Task: estimate the B3LYP-D4/C-PCM result for the second intermediate in the aqueous cleavage of the Si-O bond of Si(OH)3-OB(OH)3⁻ (a cluster model of borosilicate glass) by H2F3⁻ (3 further explicit waters, etchant at 1 mol/L, associative path; at this point: adduct) (remark: continuum solvation is poor at so high a charge).
Answer: silicon–oxygen separation along the bond to the leaving group 1.967 Å, d(Si–F) of the new bond 1.700 Å and new bond–leaving group bond angle 175 °

Q: What does B3LYP-D4/C-PCM give for the second transition state in the aqueous acid hydrolysis of the Si-O bond of Si(OSiH3)(OH)2-OSiH3 (a cluster model of SiO2) by H3O⁺ (1 further explicit water, etchant at 1 mol/L, associative path; at this point: Si-O breaks and H transfer)?
A: The silicon–oxygen separation along the bond to the leaving group is 2.263 Å and the unsigned wavenumber of the imaginary mode is 139 cm-1.

Task: estimate the B3LYP-D4/C-PCM result for the aqueous intermediate for Si-O bond scission in the low-k SiCOH cluster model Si(CH3)(OH)2-OSiH3 by HF2⁻ (2 further explicit waters, etchant at 1 mol/L, associative path; at this point: adduct).
Answer: silicon–oxygen separation along the bond to the leaving group 1.684 Å, d(Si–F) of the new bond 1.785 Å and new bond–leaving group bond angle 89 °

Task: estimate the B3LYP-D4/C-PCM result for the SiF3-OSiH3 cluster model of SiO2 at the fourth transition state of its aqueous Si-O bond cleavage by HF (4 further explicit waters, etchant at 1 mol/L, associative path; at this point: Si-O breaks).
Answer: silicon–oxygen separation along the bond to the leaving group 3.201 Å and unsigned wavenumber of the imaginary mode 62 cm-1